* Sr3GaAlGe2 in Imm2: r2SCAN meta-GGA bulk modulus K 45 GPa
* Mo$_{3}$N$_{2}$ in #167: r2SCAN meta-GGA bulk modulus K 332 GPa
* ZrNb$_{4}$Ir$_{5}$ in #123: r2SCAN meta-GGA bulk modulus K 259 GPa
* Mn$_{3}$Co in #123: r2SCAN meta-GGA bulk modulus K 105 GPa
* Sr2Zn2O2TeS in P3m1: r2SCAN meta-GGA bulk modulus K 59 GPa
* Ti$_{2}$Fe$_{2}$Ir$_{2}$GaAl in #115: r2SCAN meta-GGA bulk modulus K 232 GPa
* BaPd$_{2}$Ga in #59: r2SCAN meta-GGA bulk modulus K 56 GPa
* NaZn$_{4}$As$_{3}$ in #166: r2SCAN meta-GGA bulk modulus K 49 GPa
* Sc$_{3}$S$_{4}$ in #12: r2SCAN meta-GGA bulk modulus K 77 GPa
* V$_{6}$W$_{5}$Mn in #71: r2SCAN meta-GGA bulk modulus K 218 GPa
* Cu$_{2}$AsSe$_{2}$S in #36: r2SCAN meta-GGA bulk modulus K 52 GPa
* ZnGaAlTe$_{4}$ in #82: r2SCAN+rVV10 bulk modulus K 38 GPa
* Y3MgZn in Cmcm: r2SCAN meta-GGA bulk modulus K 49 GPa
* Sr2YPd4Ga3 in P-4m2: r2SCAN meta-GGA bulk modulus K 77 GPa
* RbNa$_{2}$Mn$_{3}$(P$_{2}$O$_{7}$)$_{2}$Cl in #15: r2SCAN+U bulk modulus K 62 GPa
* HfTiI$_{6}$ in #12: r2SCAN+U+rVV10 bulk modulus K 12 GPa
* TiW$_{3}$P$_{4}$ in #6: r2SCAN meta-GGA bulk modulus K 189 GPa
* Ba$_{2}$InGa$_{2}$As$_{4}$ in #12: r2SCAN+rVV10 bulk modulus K 48 GPa
* C6H10INO2 in P-1: r2SCAN+rVV10 bulk modulus K 12 GPa
* Pd$_{6}$Sn$_{2}$Se in #189: r2SCAN meta-GGA bulk modulus K 140 GPa
* Tm15S22 in C2/m: r2SCAN meta-GGA bulk modulus K 83 GPa
* Sn$_{4}$SeS$_{5}$ in #12: r2SCAN+rVV10 bulk modulus K 28 GPa
* Y$_{2}$Pd$_{2}$Si$_{3}$ in #63: r2SCAN meta-GGA bulk modulus K 125 GPa
* La$_{2}$IrPt$_{3}$Al$_{4}$ in #115: r2SCAN meta-GGA bulk modulus K 130 GPa
* SrCa2LaRh in P4/mmm: r2SCAN meta-GGA bulk modulus K 31 GPa
* VFeCoNi in #47: r2SCAN meta-GGA bulk modulus K 184 GPa
* RuTeSe in #14: r2SCAN meta-GGA bulk modulus K 126 GPa
* Ca$_{6}$Sn$_{2}$NF in #225: r2SCAN meta-GGA bulk modulus K 50 GPa
* Sc$_{2}$MgInN in #123: r2SCAN meta-GGA bulk modulus K 103 GPa
* La$_{3}$Pd$_{4}$Al$_{2}$ in #12: r2SCAN meta-GGA bulk modulus K 85 GPa
* ZrTa$_{2}$Nb in #123: r2SCAN meta-GGA bulk modulus K 151 GPa
* Rb$_{3}$NaW$_{2}$O$_{8}$ in #164: r2SCAN meta-GGA bulk modulus K 29 GPa